Crystal & Case & Theory & Remark & Result \\
\hline
amorphous organosilicate dielectric (SiCOH) containing one -CH3 group per silicon atom (simulated as Si$_{22}$C$_{22}$O$_{33}$H$_{66}$) & one triplet O2 molecule, at one cell's bottleneck, centred 1.68 Å from the nearest atom of the undisturbed glass, closest contact O to H 2.18 Å, at the transition state & r2SCAN+rVV10 & the glass is a bond-switching model; the search can miss sites where the gas takes an electron or reacts; what the saddle joins is unconfirmed; the barrier is only a lower bound for its path; a lower path may be missing; the top is approximate, as no saddle converged & harmonic vibrational frequency of the guest's highest mode with the glass atoms frozen 1630 cm-1; harmonic vibrational frequency of the guest's 2nd highest mode with the glass atoms frozen 180 cm-1; 3rd highest harmonic vibrational wavenumber of the guest in the rigid glass 160 cm-1; harmonic wavenumber ν̃ of the 4th highest guest mode in a rigid glass matrix 130 cm-1; harmonic wavenumber ν̃ of the 5th highest guest mode in a rigid glass matrix 100 cm-1 \\
organosilicate glass (SiCOH) with one methyl group to three Si (modelled as Si30C10O55H30) & one He atom, at one cell's lowest site, centred 2.98 Å from the nearest atom of the undisturbed glass, closest contact He to O 2.99 Å, at rest & r2SCAN+rVV10 & the glass is a bond-switching model & harmonic vibrational frequency of the guest's highest mode with the glass atoms frozen 110 cm-1; harmonic vibrational frequency of the guest's 2nd highest mode with the glass atoms frozen 80 cm-1 \\